Computed values

[AM05] Ga₂In in I4/mmm, no. 139, cell parameters taken from InSn₂ (remark: doubtful: it relaxed to a cell whose proportions differ from the given one's by over 8%): density of electronic states g(E) within roughly 0.2 eV on either side of the Fermi level = 0.544 states/eV per atom, average band velocity magnitude at E_F = 8.598 10⁵ m/s
[r²SCAN+rVV10+SOC] BaKI₃ in Cmcm, no. 63: average electron effective mass = 0.72 m0
[r²SCAN+SOC] MoW₂C₃ in Cm, no. 8: formation energy = -0.2 eV per atom
[PBEsol] ZrRu₄Ge₃ in Im3̄m, no. 229: volume per atom = 14 A^3/atom